DFT results

CaAu2GaAl (space group No. 129) by DFT-PBEsol -> bulk modulus 89 GPa
InGa4P2Sb3(11-20) surface (space group No. 160), 6.3 Å thick film by DFT-HSE06 -> ionization energy 5.24 eV
Ti2Cr2C3 (space group No. 12) by OFR2 -> computed band gap 0.00 eV
UV2O6 (space group No. 162) by DFT-r2SCAN (remark: doubtful) -> density of states within about 0.4 eV of the Fermi level 0.423 states/eV per atom, spin polarisation near the Fermi level 99.98 %
Ti3IrCo2 (space group No. 123) by PBEsol+DMFT -> largest lasting moment of a d shell in the paramagnet 0.491 μB, largest instantaneous moment of a d shell 1.627 μB, mass enhancement of the quasiparticles 1.555
MnBiS2Cl (space group Pnma), neutral Bi-on-Mn antisite, 40-atom cell by DFT-HSE06 (remark: not the ground state) -> computed widest gap near the Fermi level 1.031 eV, computed gap between filled and empty levels 0.611 eV, net spin moment of the cell 34 μB, largest spin moment on one atom 4.538 μB
SiGeBi6O14 (space group No. 5) by MVS -> computed band gap 0.00 eV
CsK2AsO4 (space group I-42m) by SevenNet-l3i5 (machine-learned potential) -> lowest optical phonon at the zone centre (negative if imaginary) 36.81 cm⁻¹
Mg3Y2Cu(10-10) surface (space group No. 194), 10.2 Å thick film by DFT-r2SCAN -> work function 3.35 eV
palladium silicide (space group No. 129), Ge at the Si position (Ge_Si), 1 out of 8 by vdW-DF2 -> density of states within about 0.4 eV of the Fermi level 0.194 states/eV per atom
Ti2Rh3Cu (space group No. 164) by DFT-HSE06 (remark: doubtful: it includes the strain energy of another functional's geometry) -> formation energy -0.87 eV/atom
TiVO4(0 0 1) surface (space group No. 51), 9.4 Å thick film by HISS (remark: doubtful: it includes the strain energy of another functional's geometry) -> surface energy 1.74 J/m2
Sc8Ir4ZnIn (space group No. 12) by PET-OMat-S (machine-learned potential) -> formation energy -0.73 eV/atom
Zn2GeSiN4 (space group No. 6), neutral Ge-on-Zn antisite defect (Ge_Zn) (4-fold site), 32-atom supercell by DFT-HSE06 -> computed widest gap near the Fermi level 1.067 eV, computed gap between filled and empty levels 0.985 eV
CuGeNO(0 1 0) surface (space group No. 26), 6.7 Å thick film by HSE06+BSE -> binding energy of the lowest direct exciton 1.052 eV, energy of the lowest bright exciton 1.343 eV
double perovskite Ca2FeOsO6(0 1 0) surface, 11.0 Å thick film by r2SCAN+rVV10 (remark: doubtful: it includes the strain energy of another functional's geometry) -> surface energy 1.65 J/m2
Co2PtSi2, (100)-oriented film, around 13 Å in thickness, indices relative to the ordered structure's axes, outermost Co exchanged for Ru by DFT-r2SCAN -> work function 4.54 eV
MnFe2Co4Pd2 (space group No. 156), Ni at the Pd position (Ni_Pd) (site 2 of 2), 25% Ni-doped by DFT (LDA) -> density of states within about 0.4 eV of the Fermi level 1.326 states/eV per atom, spin polarisation near the Fermi level -38.03 %, net spin moment of the cell 31.43 μB, largest spin moment on one atom 2.873 μB
YZrZn (space group No. 63), Sc at the Zr position (Sc_Zr), 1 out of 12 by PET-OMat-S (machine-learned potential) -> substitution energy -0.16 eV
Hf3Si2 (space group P4/mbm), Au substituting for Hf (4-fold site), 1 in 24 by DFT-r2SCAN -> substitution energy 0.99 eV
FeZn2(0 1 0) surface (space group No. 63), 13.9 Å thick film by DFT-HSE06 -> net magnetic moment 0.94 μB/atom
La4Zr3O12 (space group No. 148), neutral La-on-Zr antisite defect (La_Zr) (site 2 of 2), 38-atom supercell by BLYP -> net spin moment of the cell 1 μB, largest spin moment on one atom 0.251 μB
Ni3Te2Se4(0 1 0) surface (space group No. 12), 7.3 Å thick film by SOGGA -> work function 4.97 eV
Na4SnSe4 (space group No. 114) by DFT-HSE06 -> computed smallest direct gap 2.490 eV
IrCoNi2Al4 (space group No. 107), neutral Al-on-Ir antisite defect (Al_Ir), 32-atom supercell by mBEEF -> density of states within about 0.4 eV of the Fermi level 0.458 states/eV per atom
SnGe6Se3S2Te2 (space group No. 44) by DFT-PBEsol -> computed band gap 0.00 eV
CaTi2O4 (space group No. 63), Sb at the Ca position (Sb_Ca), 1 out of 6 by DFT-PBEsol -> substitution energy 6.66 eV
ScPt2Zn(1 1 0) surface (space group No. 123), 9.3 Å thick film by HSEsol -> work function 4.40 eV
HfTi2B4 (space group No. 71), Nb at the Ti position (Nb_Ti), 1 out of 10 by DFT-PBEsol -> substitution energy -0.01 eV
Sc4AsS4 (space group No. 87), Ge at the As position (Ge_As), 1 out of 4 by DFT-PBEsol -> density of states within about 0.4 eV of the Fermi level 0.314 states/eV per atom
magnesium orthovanadate (space group No. 64) by DFT (LDA) (remark: doubtful: it includes the strain energy of another functional's geometry) -> formation energy -2.79 eV/atom
Fe2Co3Pt3Ni4 (space group No. 2) by PBEsol+DMFT -> largest lasting moment of a d shell in the paramagnet 2.602 μB, largest instantaneous moment of a d shell 2.817 μB